compound; symmetry; system; method; remark; result
baddeleyite (zirconia); -; V_O–Si_Zr center, in its lowest form at each charge; DFT-HSE06; "its two charges lie on unlike sites or axes; not checked against measurements"; "transition level above the valence band top at a hydrostatic volume change of -1.5% (+2/0) 4.140 eV; transition level above the valence band top at a hydrostatic volume change of +1.5% (+2/0) 4.075 eV; transition level above the valence band top at -2% biaxial strain in the (001) plane (+2/0) 4.326 eV; transition level above the valence band top at +2% biaxial strain in the (001) plane (+2/0) 3.977 eV; transition level above the valence band top at -1% strain under uniaxial stress along [100] (+2/0) 4.128 eV; transition level above the valence band top at +1% strain under uniaxial stress along [100] (+2/0) 4.073 eV"
AlN(10-10) (clean surface); -; Zr atom (bonded to 4 Cl, and to 2 N of the surface) of intact adsorbed ZrCl4, coverage 1.08 per nm²; r²SCAN ΔSCF on r²SCAN+rVV10 geometries; "not checked against measurements; less sure, as electrons probably drifted into a level that the hole pulls down; less sure for a transition metal in a compound"; "core-level Zr 3d5/2 binding-energy shift (relative to Zr bonded to 4 Cl in gaseous ZrCl4) -2.09 eV; final-state (screening) part of the Zr 3d5/2 shift (relative to Zr bonded to 4 Cl in gaseous ZrCl4) -1.75 eV"
α-Al2O3; R-3c; C on O's site next to interstitial H, charge +3, C1 symmetry, local vibrational mode: the 2nd highest of 4, a bend or wag of H across its bond to C; DFT-r2SCAN; -; "share of the mode's kinetic energy (on the defect's H) 0.88; share of the mode's kinetic energy (on the defect's C) 0.08; angle of the motion from the c axis (for the defect's H) 16 degrees"
low-density amorphous InGaZnO4 (5.53 g/cm³); -; O atom (bonded to 1 In and 2 Ga at 1.85 to 2.12 Å), defect-free, quenched sample 7; HSE06 on r²SCAN geometries; "such values missed their lab check; a learned potential made the glass"; quadrupole coupling C_Q of ¹⁷O 5.81 MHz
amorphous In-Ga-Zn-O (In:Ga:Zn = 1:3:2); -; "O atom (bonded to 3 In and 1 Ga; 3.23 Å from the defect) at interstitial H (charge +1; as a hydroxyl; nearest metals Zn at 2.4 Å, In at 2.5 Å, In at 2.8 Å, Ga at 2.9 Å and Zn at 2.9 Å)"; LAK on r²SCAN geometries; "such values missed their lab check; a learned potential made the glass"; quadrupole coupling C_Q of ¹⁷O -2.53 MHz
Mo (molybdenum); Im-3m; Si impurity on the (110) surface, unreconstructed, with the step along [1-11], on the vicinal (5 4 -1) surface with terraces 11.5 Å wide, one Si per 8.1 Å of step, with Si attached to the step as an adatom; DFT-PBEsol; -; "height above the unrelaxed step edge -0.32 Å; offset from the unrelaxed step edge towards the lower terrace 2.37 Å; shortest Si-Mo distance 2.49 Å"
a free-standing (112) film of 8 cation layers cut from tetragonal (P42/nmc) HfO2; -; indexed on a 3.6 × 3.6 × 5.2 Å cell, at -1.5% biaxial strain, bare; r²SCAN+rVV10; not checked against measurements; energy of the equally strained crystal that it was cut from relative to the bulk monoclinic (P21/c) phase without strain 143.6 meV per cation
aniline adsorbed on hydroxylated β-Ga2O3(010), with 5.8 terminal OH and 5.8 bridging OH per nm²; -; coverage 0.73 per nm², intact; rev-vdW-DF2//r²SCAN+rVV10; not checked against measurements; adsorption energy (negative if bound) -1.02 eV
diffusion of the Al self-interstitial along the coincidence interface of Al3Sc(111) with Ti(0001); -; matched at 1:4 surface cells, rotated by 0°, Ti strained by -1.6% and -1.6%; DFT-r2SCAN; "this method missed its lab check; an idealized interface; metastable, as the host can rebuild around the defect"; "migration barrier (along [10-1]) 0.12 eV; migration barrier (along [-12-1]) 0.12 eV; migration barrier in the easiest direction minus the bulk's 0.05 eV; migration barrier in the easiest direction minus the bulk's, plus the segregation energy -0.71 eV"
SiO2 layer on Si0.5Ge0.5(001) strained to match silicon in-plane; -; Si dangling bond (backed by two Si and one Ge, a model of the Pb1 centre) near the interface, 1.0 Å into the Si0.5Ge0.5 from interface 1, total charge 0, reaction: Si• + H2 → Si-H + H; LC-ωPBE; "one path at one site in one model; the same calculation in HSE06 missed its lab check"; "forward barrier 1.19 eV; reverse barrier 0.20 eV; reaction energy (final less initial state) 0.99 eV"
D022 NbPd3; -; r2SCAN structure; HSE06 + Boltzmann transport with a constant relaxation time; the same calculation in r2SCAN missed its lab check on Hall coefficients for a constant mean free path; "ordinary weak-field Hall coefficient at 295 K (negative if electron-like) (field along a) 2.96 ×10⁻¹⁰ m³/C; ordinary weak-field Hall coefficient at 295 K (negative if electron-like) (field along c) 4.31 ×10⁻¹⁰ m³/C; ordinary weak-field Hall coefficient at 295 K (negative if electron-like) (averaged over directions) 3.41 ×10⁻¹⁰ m³/C"
Si2N2O (disilicon dinitride oxide); Cmc2_1; H_i–C_N center, charge -1, spin 1/2, about C1 symmetry, nucleus: H with 1 C at 1.76 Å and 1 Si at 1.80 Å, part of the defect and with the most spin; DFT-HSE06; this charge is never the stable one; "principal ¹H hyperfine value (smallest in size) 549 MHz; principal ¹H hyperfine value (middle in size) 553 MHz; principal ¹H hyperfine value (largest in size) 589 MHz"